{"formula": "InGaZnO4 in the amorphous state", "case": "96 O atoms, defect-free, quenched sample 4", "xc": "r²SCAN", "remark": "not checked against measurements; a learned potential made the glass", "initial-state ΔBE(O 1s), avg. of the 3 atoms bonded to 2 In + 1 Zn vs. avg. of all O [eV]": -0.48, "initial-state ΔBE(O 1s), avg. of the 6 atoms bonded to 2 In + 2 Zn vs. avg. of all O [eV]": 0.25, "site-averaged O 1s binding energy shift ΔEB neglecting final-state effects for the 6 atoms with a first coordination shell of 3 In, relative to the overall O average [eV]": -0.56, "initial-state ΔBE(O 1s), avg. of the 5 atoms bonded to 3 In + 1 Ga vs. avg. of all O [eV]": -0.02, "initial-state ΔBE(O 1s), avg. of the 6 atoms bonded to 1 In + 2 Ga vs. avg. of all O [eV]": -0.03, "average O 1s binding energy of the 6 atoms bound to 1 In, 2 Ga and 1 Zn relative to that of all O atoms (initial-state approximation) [eV]": 0.09}